First-principles data

Formula & Space group & System & Functional & Result & measured \\
\hline
α-NaS & - & -1% [1$\bar{1}$00] uniaxial strain & PBE & a 7.621 angstrom; lattice parameter c 5.389 angstrom; density 2.009 g/cm^3; mean NN distance 2.523 angstrom; min. Na–1NN distance 2.849 angstrom; longest Na bond length in the first coordination shell 2.957 angstrom & unstrained NaS (α, Na2O2 type, P-62m): a = 7.629, c = 5.394 Å (X-ray diffraction), density 2.01 g/cm³ \\
MoVTiN$_{3}$ & P3m1, No. 156 & under 6 GPa & PBE & a 2.931 angstrom; lattice parameter c 7.502 angstrom; density 7.042 g/cm^3; mean NN distance 2.080 angstrom; min. V–1NN distance 2.026 angstrom; longest V bond length in the first coordination shell 2.099 angstrom & - \\
C14 Laves phase Fe$_{2}$Nb & P6$_{3}$/mmc, No. 194 & under biaxial strain of -1% in the (0001) plane & PBE & a 4.746 angstrom; lattice parameter c 7.895 angstrom; density 8.823 g/cm^3; mean NN distance 2.507 angstrom; min. Nb–1NN distance 2.787 angstrom; longest Nb bond length in the first coordination shell 2.931 angstrom & unstrained Fe2Nb (MgZn2 type (C14), P63/mmc): a = 4.838, c = 7.889 Å \\
ZrHf$_{2}$Se$_{6}$ & P$\bar{3}$m1, No. 164 & - & PBE+D3(BJ) & a 3.722 angstrom; lattice parameter c 18.20 angstrom; density 7.013 g/cm^3; mean NN distance 2.673 angstrom; min. Zr–1NN distance 2.682 angstrom; longest Zr bond length in the first coordination shell 2.682 angstrom & - \\
ZrHf$_{3}$Se$_{3}$STe$_{4}$ & Cm, No. 8 & -0.8% [010] uniaxial strain & PBE+D3(BJ) & a 26.37 angstrom; unit-cell edge length b 3.748 angstrom; lattice parameter c 6.562 angstrom; density 7.415 g/cm^3; mean NN distance 2.699 angstrom; min. S–1NN distance 2.516 angstrom & - \\
R-Nb$_{2}$O$_{5}$ & C2/m, No. 12 & +2% [100] uniaxial strain & PBEsol & a 13.13 angstrom; unit-cell edge length b 3.786 angstrom; lattice parameter c 3.941 angstrom; density 4.508 g/cm^3; mean NN distance 1.864 angstrom; min. Nb–1NN distance 1.794 angstrom & unstrained Nb2O5 (phase not stated): density 4.47 g/cm³ (theoretical (fully dense)) \\
Cd2Hg5Te7 & R3m & - & PBEsol & a 4.609 angstrom; lattice parameter c 78.78 angstrom; density 7.290 g/cm^3; mean NN distance 2.818 angstrom & - \\
CuNi & I4$_{1}$/amd, No. 141 & under biaxial strain of +0.75% in the (001) plane & PBE & a 3.602 angstrom; lattice parameter c 6.998 angstrom; density 8.944 g/cm^3; mean NN distance 2.511 angstrom; min. Ni–1NN distance 2.511 angstrom; longest Ni bond length in the first coordination shell 2.547 angstrom & - \\
cubic double perovskite AlSr$_{2}$SbO$_{6}$ & - & - & PBE & a 7.868 angstrom; density 5.727 g/cm^3; mean NN distance 2.110 angstrom; min. Sb–1NN distance 2.000 angstrom; longest Sb bond length in the first coordination shell 2.000 angstrom & - \\
ZrHfN$_{2}$ & C2/m, No. 12 & under biaxial strain of +1.6% in the (010) plane & PBEsol & a 10.77 angstrom; unit-cell edge length b 3.159 angstrom; lattice parameter c 5.642 angstrom; density 10.46 g/cm^3; mean NN distance 2.253 angstrom; min. Zr–1NN distance 2.277 angstrom & - \\
TiZrHfN$_{3}$ & P$\bar{6}$m2, No. 187 & - & PBE & a 3.104 angstrom; lattice parameter c 16.07 angstrom; density 8.904 g/cm^3; mean NN distance 2.223 angstrom; min. Ti–1NN distance 2.193 angstrom; longest Ti bond length in the first coordination shell 2.198 angstrom & - \\
AlNi$_{4}$Re$_{24}$ & I$\bar{4}$3m, No. 217 & - & PBE & a 9.542 angstrom & - \\
SnSrN$_{2}$ & P4/nmm, No. 129 & under 20 GPa & PBEsol & a 3.804 angstrom; lattice parameter c 7.915 angstrom; density 6.795 g/cm^3; mean NN distance 2.079 angstrom; ⟨d$_{NN}$⟩ (Sn site, 5-fold coordination) 2.069 angstrom & - \\
TiTaNbC3 & P-3m1 & at 8 GPa & PBEsol & a 3.089 angstrom; lattice parameter c 15.09 angstrom; density 9.532 g/cm^3; mean NN distance 2.172 angstrom; min. Ti–1NN distance 2.147 angstrom; longest Ti bond length in the first coordination shell 2.168 angstrom & - \\
SrNi3Sn4O12 & Im-3 & - & PBE+U & a 7.823 angstrom & - \\
GaInSbCl & P3m1, No. 156 & - & rev-vdW-DF2 & a 3.710 angstrom; lattice parameter c 20.10 angstrom; density 4.737 g/cm^3; mean NN distance 2.736 angstrom & - \\